Crystal & Symmetry & System & Functional & Remark & Phonon frequency at the scattering resonance [THz] \\
\hline
cubic BN & - & hafnium atom occupying a boron lattice site (HfB), q = +1 & PBEsol (partly with r²SCAN force constants) + T-matrix & not checked against measurements; the defect's scattering is probably a little low; a weak resonance can come from the cell's size; from a small supercell, whose images affect the defect strongly & 3.5 \\
α-Ge & - & substitutional chromium dopant (CrGe), defect charge -1, spin magnetic moment 3 μ$_B$ & PBEsol (partly with r²SCAN force constants) + T-matrix & not checked against measurements; leaves out scattering by the defect's spin or reorientation; from a small supercell, whose images affect the defect strongly; the host's gap nearly or wholly closes in this functional & 1.0 \\
cubic diamond (C) & - & copper interstitial ($\mathrm{Cu_{i}}$), q = +1 & r²SCAN + T-matrix & not checked against measurements; rough, as a distortion around the defect is nearly unstable & 1.9 \\
rock-salt MgO & - & nitrogen interstitial ($\mathrm{N_{i}}$), q = -1 & PBEsol (partly with r²SCAN force constants) + T-matrix & not checked against measurements; the defect's scattering is probably a little low; a weak resonance can come from the cell's size; rough, as an atom is too loosely held to be harmonic & 1.7 \\
zinc-blende InP & F$\bar{4}$3m & boron interstitial ($\mathrm{B_{i}}$), q = +1 & PBEsol (partly with r²SCAN force constants) + T-matrix & not checked against measurements; the defect's scattering is probably a little low; a weak resonance can come from the cell's size & 1.3 \\
β-Si3N4 & P63/m & In on Si's site, charge -1 & HSE06 (partly with r²SCAN force constants) + T-matrix & not checked against measurements; the defect's scattering is probably a little low; a weak resonance can come from the cell's size; this method makes the pure crystal's conductivity far too high & 3.7 \\
ZB GaAs & - & phosphorus interstitial ($\mathrm{P_{i}}$), q = +1 & PBEsol (partly with r²SCAN force constants) + T-matrix & not checked against measurements; the defect's scattering is probably a little low; a weak resonance can come from the cell's size; from a small supercell, whose images affect the defect strongly & 1.1 \\
zinc-blende GaSb & F$\bar{4}$3m & boron atom occupying a gallium lattice site (BGa), neutral charge state & PBEsol (partly with r²SCAN force constants) + T-matrix & not checked against measurements; the host's gap nearly or wholly closes in this functional & 2.6 \\